AM05 run on Be4SO3 (space group P-43m) finished: transverse speed of sound in a polycrystal = 6.345 km/s, elastic Debye temperature = 1020 K